{"formula": "amorphous ZrSiO4", "case": "one Kr atom, at one cell's bottleneck, in a ring of 3 Zr, 2 Si and 5 O atoms, centred 2.14 Å from the nearest atom of the undisturbed glass, closest contact Kr to O 2.56 Å, at the transition state", "xc": "r²SCAN+rVV10", "remark": "a learned potential made the glass; bonds of the glass change", "Bader charge of Kr [e]": 0.02, "largest displacement of an atom of the glass [Å]": 0.56, "strain energy of the glass [eV]": 1.54}
{"formula": "non-crystalline Al2SiO5", "case": "one Kr atom, at one cell's lowest site, centred 2.55 Å from the nearest atom of the undisturbed glass, closest contact Kr to O 2.78 Å, at rest", "xc": "r²SCAN+rVV10", "remark": "a learned potential made the glass", "Bader charge of Kr [e]": 0.01, "largest displacement of an atom of the glass [Å]": 0.24, "strain energy of the glass [eV]": 0.20}